TiN(100) (clean surface), reaction Si2Cl6 → SiCl3* + SiCl3*, 1.16 nm² surface unit cell, gas-phase pressure of 10 Pa by transition-state theory on optB88-vdW//r2SCAN+rVV10 (remark: r2SCAN+rVV10 missed its lab check on sticking probabilities; the adsorbed molecule has a nearly broken bond; the product can fall back, so it assumes a further step that takes 1 s) → log10 of the net rate per site in s⁻¹ at 250 °C, ignoring competing reactions 0.4, log10 of the net rate per site in s⁻¹ at 350 °C, ignoring competing reactions 0.3
clean W(110), reaction [C4H9S]* + Mo(NtBu)2(NMe2)2 → NMe2* + [C4H9S]Mo(NtBu)2(NMe2) (Mo(NtBu)2(NMe2)2 = bis(tert-butylimido)bis(dimethylamido)molybdenum) at a full inhibitor layer of butanethiol (bound by BuSH → C4H9S* + ½ H2; 6.1 per nm²), less one molecule per cell,, 1.48 nm² surface unit cell, gas-phase pressure of 10 Pa by transition-state theory on optB88-vdW//r2SCAN+rVV10 (remark: not checked against measurements; from a constrained structure, not a true saddle; the final products' energy is unknown; the reference layer relaxed to a lower form; with estimated vibrations) → log10 of the net rate per site in s⁻¹ at 150 °C, ignoring competing reactions -83.5, log10 of the net rate per site in s⁻¹ at 250 °C, ignoring competing reactions -68.8, log10 of the net rate per site in s⁻¹ at 350 °C, ignoring competing reactions -58.8